crystal & symmetry & functional & remark & formation enthalpy [eV atom⁻¹] \\
\hline
CsTaAsPO8 & Cm & SevenNet-l3i5 (machine-learned potential) & - & -2.2 \\
Ca$_{3}$Zn$_{4}$ & No. 71 & LDA & doubtful: it includes the strain energy of another functional's geometry & -0.2 \\
BeCd$_{2}$MgTe$_{4}$ & No. 8 & PET-OMat-S (machine-learned potential) & - & -0.5 \\
In4AlP2Sb3 & Cm & r2SCAN & - & -0.3 \\
In3Ga4AlAs8 & Pm & LDA & doubtful: it includes the strain energy of another functional's geometry & -0.3 \\
Co$_{4}$GeMn$_{8}$Si$_{3}$ & No. 215 & PET-OMat-S (machine-learned potential) & - & -0.4 \\
PtSeTe & P3m1 & PET-MAD-S 1.6 (machine-learned potential) & doubtful: it relaxed to a cell whose proportions differ from the given one's by over 8% & -0.4 \\
BaF$_{2}$Sr & No. 166 & r²SCAN-L & doubtful: it includes the strain energy of another functional's geometry & -3.0 \\
Co$_{4}$Ge$_{6}$Ti & No. 121 & r2SCAN & - & -0.1 \\
Nb3ZnMgIn & I4/mmm & PET-OMat-S (machine-learned potential) & - & 0.0 \\
Mo$_{3}$NbW$_{2}$ & No. 65 & PET-OMAD-S (machine-learned potential) & - & 0.0 \\
GaHf$_{5}$ & No. 65 & HSE06 & doubtful: it includes the strain energy of another functional's geometry & -0.1 \\
Ag$_{2}$Ca$_{2}$CuNi$_{7}$ & No. 6 & SevenNet-0 (machine-learned potential) & - & -0.1 \\
Pd8AuIn2 & C2/m & vdW-DF-cx & doubtful: it includes the strain energy of another functional's geometry & -0.3 \\
AuCu$_{2}$Mg & No. 139 & r2SCAN & - & -0.2 \\
HfZr3Ti4N8 & R3m & r²SCAN+D3(BJ)-ATM+SOC & doubtful: it includes the strain energy of another functional's geometry & -1.9 \\